{"formula": "CsMnBi", "sg": "P4/nmm", "xc": "LAK", "total magnetic moment per atom [Bohr magnetons per atom]": 0.00}